Simulation summary

Task: estimate the HSE06 result for tetragonal MgLaAl2 (No. 123).
Answer: cell volume per atom 23.6 Å3/atom

Task: estimate the HSE06 result for rhombohedral BaSrPdMg (No. 160).
Answer: cell volume per atom 39.1 Å3/atom

Q: What does LDA give for trigonal BaTiAs2O8 (No. 147)?
A: The theoretical min. direct gap is 2.997 eV.

Q: What does HSE06+D3(BJ) give for GeSnS3Te (P3m1) (-1% biaxial strain in the (0001) plane)?
A: The DOS within ~0.2 eV of E_F is 0.214 states/eV per atom, the elastic strain energy is 1.716 meV per atom and the mean in-plane stress (negative in compression) is -1.293 GPa.